DFT-PBEsol predicts that the indium copper oxide InCuO (No. 67) (at 5 GPa) has a longest O bond length in the first coordination shell of 1.836 Å and a volume strain εV of -13.40 %.
RPBE gives ScNbGa2 intermetallic (No. 47) a mean density of states in a window of roughly ±0.2 eV centred on EF of 0.651 states/eV per atom and an average electron speed at the Fermi level of 3.920 10⁵ m/s.
DFT-PBE predicts that zirconium nitride (No. 194) (started as P-3m1) has a mean density of states in a window of roughly ±0.2 eV centred on EF of 0.271 states/eV per atom and an E − E_rocksalt of 47.43 meV per atom.
PET-OMAD-S (machine-learned potential) predicts that Na4AgAlSn2 intermetallic (No. 12) has a lowest zone-center optical phonon frequency (negative if imaginary) of 50.31 cm-1.
DFT-PBE gives the titanium tin oxide TiSn3O8 (No. 3) a ΔHf of -1.80 eV atom⁻¹.
DFT-PBE predicts that the tantalum niobium molybdenum carbide Ta2NbMoC4 (No. 8) (+0.8% biaxial strain in the (001) plane) has an average volume per atom of 11.2 Å^3/atom.
LAK gives SnSi3CGe3 (No. 25) a mean density of states in a window of roughly ±0.2 eV centred on EF of 0.077 states/eV per atom.
SevenNet-0 (machine-learned potential) gives RuCoAl2 (P4/mmm) a ΔHf of -0.68 eV atom⁻¹.
AM05 predicts that HfW intermetallic (No. 123) has a mean density of states in a window of roughly ±0.2 eV centred on EF of 0.998 states/eV per atom and an average electron speed at the Fermi level of 4.831 10⁵ m/s.
r2SCAN+rVV10 predicts that the lead mercury telluride Pb2HgTe3 (No. 44) has a theoretical VBM–CBM gap of 0.00 eV.
DFT-PBEsol gives RuNiAl2 intermetallic (No. 65) (P4/mmm order with 67% unlike pairs) an average volume per atom of 12.5 Å^3/atom.
PET-MAD-S 1.6 (machine-learned potential) predicts that TiHfCN (P4/mmm) (+1% biaxial strain in the (001) plane) (remark: without LO-TO splitting) has a highest Γ-point phonon frequency of 640 cm-1.
DFT-PBE gives In3AlN2P2 (No. 156) an average volume per atom of 19.7 Å^3/atom.
PBE+D3 predicts that GaAl2PAs2 (No. 119) has an electron effective mass of 0.13 m₀.
DFT (LDA) gives the barium zirconium hafnium oxide Ba2ZrHfO6 (No. 123) a calculated density of 7.527 g cm⁻³, a ⟨dNN⟩ of 2.236 Å, a lattice parameter along the a axis of 5.846 Å, a unit cell dimension c of 4.133 Å and a mean distance d_avg of the 6 nearest atoms from the Hf site of 2.065 Å.
DFT (LDA) gives AlBP2 (No. 187) (remark: doubtful: the cell's symmetry or starting geometry may have kept it from a lower structure) a mean density of states in a window of roughly ±0.4 eV centred on EF of 0.313 states/eV per atom.